First-principles data

Within r²SCAN+rVV10, monolayer MgCl2 stacked on monolayer WS2 is found to have a binding energy E_b of 12.3 meV/Å^2, an interfacial distance of 3.44 Å and an interface dipole (ID) of -0.0868 eV.

monolayer WTeSe stacked on monolayer SnSe2 was studied in r²SCAN+rVV10, where its binding energy E_b equals 15.3 meV/Å^2, its interfacial distance equals 3.46 Å and its interface dipole (ID) equals -0.104 eV.